Calculated properties

When ZnS (phase not stated) is measured, the density is 4100 kg/m³ (Ag-activated scintillator). We ran DFT-PBEsol on rock salt zinc sulfide and found that its mass per unit volume is 5.108 g/cc, its ⟨d$_{NN}$⟩ is 2.511 angstrom, its a is 5.023 angstrom and its average distance from the S site to its 6 nearest neighbors is 2.511 angstrom.
We ran DFT-PBE on BiGeMgP (R3m, no. 160) and found that its mass per unit volume is 5.278 g/cc, its ⟨d$_{NN}$⟩ is 2.613 angstrom, its a is 3.602 angstrom, its unit-cell edge length c is 28.29 angstrom and its average distance from the Bi site to its 4 nearest neighbors is 3.220 angstrom.
We ran DFT-r2SCAN on CaO$_{6}$PbTiZr (F$\bar{4}$3m, no. 216) and found that its mass per unit volume is 6.178 g/cc, its ⟨d$_{NN}$⟩ is 2.139 angstrom, its a is 8.034 angstrom and its average distance from the Pb site to its 12 nearest neighbors is 2.841 angstrom.
When AuNbP$_{2}$ (R$\bar{3}$m, no. 166) is calculated with DFT-PBEsol, the mass per unit volume is 9.047 g/cc, the ⟨d$_{NN}$⟩ is 2.587 angstrom, the a is 3.097 angstrom, the unit-cell edge length c is 23.32 angstrom and the average distance from the Au site to its 12 nearest neighbors is 2.926 angstrom.
We ran DFT-PBE on As$_{2}$O$_{8}$OsTa (I$\bar{4}$, no. 82) and found that its mass per unit volume is 7.899 g/cc, its ⟨d$_{NN}$⟩ is 1.959 angstrom, its a is 5.066 angstrom, its unit-cell edge length c is 10.63 angstrom and its average distance from the As site to its 8 nearest neighbors is 2.272 angstrom.
When AgBiCl$_{4}$ (C2/m, no. 12) is calculated with PBE+D3(BJ), the mass per unit volume is 4.602 g/cc, the ⟨d$_{NN}$⟩ is 2.724 angstrom, the a is 11.81 angstrom, the unit cell dimension b is 4.033 angstrom, the unit-cell edge length c is 7.040 angstrom and the angle between the a and c axes of the conventional cell is 99.28 degrees.
We ran DFT-PBEsol on AlAuGa (F$\bar{4}$3m, no. 216) (+3% biaxial strain in the (001) plane) and found that its mass per unit volume is 8.765 g/cc, its ⟨d$_{NN}$⟩ is 2.627 angstrom, its minimum first-shell coordination distance d$_{min}$ of Ga is 2.627 angstrom, its maximum first-shell Ga–neighbour separation r$_{max}$ is 2.627 angstrom and its strain perpendicular to the (001) plane is -3.936 %.
We ran DFT-PBEsol on Al$_{3}$Ga$_{2}$N$_{6}$Y (Cm, no. 8) and found that its mass per unit volume is 4.588 g/cc, its ⟨d$_{NN}$⟩ is 1.930 angstrom, its a is 11.86 angstrom, its unit cell dimension b is 3.236 angstrom, its unit-cell edge length c is 7.653 angstrom and its angle between the a and c axes of the conventional cell is 104.1 degrees.
We ran DFT-PBE on Cs3Ag2Cl5 (P4/mmm) and found that its mass per unit volume is 4.470 g/cc, its ⟨d$_{NN}$⟩ is 3.310 angstrom, its a is 3.841 angstrom, its unit-cell edge length c is 19.93 angstrom and its average distance from the Ag site to its 8 nearest neighbors is 3.187 angstrom.
We ran PBE+D3(BJ) on NbS$_{2}$Te$_{2}$W (P$\bar{6}$m2, no. 187) and found that its mass per unit volume is 7.849 g/cc, its ⟨d$_{NN}$⟩ is 2.601 angstrom, its a is 3.386 angstrom, its unit-cell edge length c is 12.70 angstrom and its average distance from the Nb site to its 6 nearest neighbors is 2.486 angstrom.
Measurements on TaC (Fm-3m) find a density of 14.3 g/cm³ (298 K). When WC-type TaC (P-6m2) is calculated with DFT-PBEsol, the mass per unit volume is 14.12 g/cc, the ⟨d$_{NN}$⟩ is 2.258 angstrom, the a is 3.027 angstrom, the unit-cell edge length c is 2.859 angstrom and the average distance from the C site to its 6 nearest neighbors is 2.258 angstrom.
When CuAu-ordered GaAlN2 (P-4m2) is calculated with DFT-r2SCAN, the mass per unit volume is 4.745 g/cc, the ⟨d$_{NN}$⟩ is 1.906 angstrom, the a is 3.140 angstrom, the unit-cell edge length c is 4.425 angstrom and the d$_{min}$(Ga–any atom) is 1.951 angstrom.
We ran DFT-r2SCAN on ordered Hf$_{0.25}$Zr$_{0.75}$S$_{2}$ (C2/m, no. 12) and found that its mass per unit volume is 5.016 g/cc, its ⟨d$_{NN}$⟩ is 2.556 angstrom, its a is 14.91 angstrom, its unit cell dimension b is 4.696 angstrom, its unit-cell edge length c is 6.701 angstrom and its angle between the a and c axes of the conventional cell is 90.42 degrees.
When CdMg$_{2}$O$_{4}$Sn (Imm2, no. 44) is calculated with DFT-PBEsol, the mass per unit volume is 4.458 g/cc, the ⟨d$_{NN}$⟩ is 2.042 angstrom, the a is 5.587 angstrom, the unit cell dimension b is 5.667 angstrom, the unit-cell edge length c is 8.088 angstrom and the average distance from the Mg site to its 4 nearest neighbors is 2.004 angstrom.
We ran rev-vdW-DF2 on BN$_{2}$Sc (Amm2, no. 38) and found that its mass per unit volume is 3.548 g/cc, its ⟨d$_{NN}$⟩ is 1.601 angstrom, its a is 13.73 angstrom, its unit cell dimension b is 5.003 angstrom, its unit-cell edge length c is 4.566 angstrom and its average distance from the Sc site to its 3 nearest neighbors is 2.115 angstrom.
We ran DFT-PBEsol on ordered Cd$_{0.5}$Zn$_{0.5}$S (P$\bar{4}$m2, no. 115) and found that its mass per unit volume is 4.613 g/cc, its ⟨d$_{NN}$⟩ is 2.380 angstrom, its a is 3.927 angstrom, its unit-cell edge length c is 5.647 angstrom and its average distance from the S site to its 4 nearest neighbors is 2.421 angstrom.
When PbMoCSn (P3m1) is calculated with DFT-PBE, the mass per unit volume is 8.434 g/cc, the ⟨d$_{NN}$⟩ is 2.266 angstrom, the a is 3.346 angstrom, the unit-cell edge length c is 8.811 angstrom and the avg. 1NN shell distance (Mo site) is 1.868 angstrom.
We ran DFT-PBEsol on ordered MoTiSi$_{1.5}$Ge$_{0.5}$ (Pm, no. 6) and found that its mass per unit volume is 6.227 g/cc, its ⟨d$_{NN}$⟩ is 2.564 angstrom, its a is 5.108 angstrom, its unit cell dimension b is 2.951 angstrom, its unit-cell edge length c is 7.863 angstrom and its angle between the a and c axes of the conventional cell is 90.00 degrees.
When Ru2Au2CdGe (P-6m2) is calculated with DFT-PBE, the mass per unit volume is 13.16 g/cc, the ⟨d$_{NN}$⟩ is 2.662 angstrom, the a is 4.540 angstrom, the unit-cell edge length c is 5.522 angstrom and the average distance from the Ru site to its 11 nearest neighbors is 2.833 angstrom.
When Rb2Cs2Se3S3 (Cm) is calculated with DFT-PBE, the mass per unit volume is 3.518 g/cc, the ⟨d$_{NN}$⟩ is 2.741 angstrom, the a is 10.98 angstrom, the unit cell dimension b is 7.964 angstrom, the unit-cell edge length c is 8.310 angstrom and the angle between the a and c axes of the conventional cell is 90.10 degrees.
We ran DFT-PBE on Au$_{2}$CuSn (P3m1, no. 156) and found that its mass per unit volume is 12.53 g/cc, its ⟨d$_{NN}$⟩ is 2.729 angstrom, its a is 3.268 angstrom, its unit-cell edge length c is 8.256 angstrom and its average distance from the Au site to its 12 nearest neighbors is 3.050 angstrom.
When ordered Cd$_{0.5}$Mg$_{0.5}$WO$_{4}$ (P2, no. 3) is calculated with DFT (LDA), the mass per unit volume is 7.649 g/cc, the ⟨d$_{NN}$⟩ is 1.888 angstrom, the a is 4.801 angstrom, the unit cell dimension b is 5.739 angstrom, the unit-cell edge length c is 4.983 angstrom and the angle between the a and c axes of the conventional cell is 91.01 degrees.
We ran DFT-PBEsol on cubic lead hafnate (Pm$\bar{3}$m, no. 221) and found that its mass per unit volume is 10.26 g/cc, its ⟨d$_{NN}$⟩ is 2.233 angstrom, its a is 4.125 angstrom and its average distance from the Hf site to its 6 nearest neighbors is 2.062 angstrom.
When ordered Ta$_{0.5}$Nb$_{0.5}$N (Pc, no. 7) is calculated with DFT-PBEsol, the mass per unit volume is 11.76 g/cc, the ⟨d$_{NN}$⟩ is 2.203 angstrom, the a is 4.084 angstrom, the unit cell dimension b is 4.084 angstrom, the unit-cell edge length c is 5.502 angstrom and the angle between the a and c axes of the conventional cell is 111.8 degrees.